DFT-HSE06 run on cubic PaScBa₂O₆ [Fm3̄m] finished: computed VBM–CBM gap = 5.41 eV
DFT-HSE06 run on tetragonal Be₂GeSiAs₄ [I4̄] finished: computed VBM–CBM gap = 1.25 eV
DFT-HSE06 run on cubic In₂Ag₂SF₆ [Fd3̄m] finished: computed VBM–CBM gap = 0.97 eV
HSEsol run on tetragonal ZnLa₂O₂Te₂ [P4̄m2] finished: computed VBM–CBM gap = 2.42 eV
DFT-HSE06 run on CoPS [P213] finished: computed VBM–CBM gap = 2.08 eV [observed: CoPS (pyrite-type derivative, tetragonal): band gap = 0.4 eV (298 K)]
an optimally tuned hybrid with spin-orbit coupling run on tetragonal In₂MgSeS₃ [P4₁] finished: computed VBM–CBM gap = 2.08 eV
DD-RSH-CAM run on Li3Ca2PN4 [P-3m1] finished: computed VBM–CBM gap = 3.37 eV
DFT-HSE06 run on cubic Ga₂Ru₃Sb₅ [I4̄3m] finished: computed VBM–CBM gap = 0.40 eV
DFT-r2SCAN run on orthorhombic OsSbP [Pmn2₁] finished: computed VBM–CBM gap = 0.10 eV
DD-r2SCANH with spin-orbit coupling run on trigonal TlGa₂B₃O₉ [P3̄c1] finished: computed VBM–CBM gap = 5.29 eV
DFT-HSE06 run on monoclinic Nb₄Cu₄AgRb₂Cs₈AsTe₂₀ [C2] finished: computed VBM–CBM gap = 0.76 eV
DFT-HSE06 run on Tl2HfO3 [Cmcm] finished: computed VBM–CBM gap = 2.88 eV